Computed values

[r²SCAN+rVV10] MFM capacitor at V = 0 (film: Pca21 Hf0.5Zr0.5O2 (111), both electrodes: Ru (0001)), 6 cation planes thick, ordered alloy, hcp Ru strained to fit the film, abrupt single-domain model, polarization counted from cubic fluorite, with 1/4 O added for each outermost cation at its top interface, polarized toward the top interface, at the interface that the polarization points away from (remark: not checked against measurements): number of contacts per unit area between film Hf and electrode Ru atoms = 15.5 per nm², shortest distance from a film hafnium atom to an electrode ruthenium atom = 3.01 Å, mean contact distance d(Hf_film–Ru_electrode) = 3.43 Å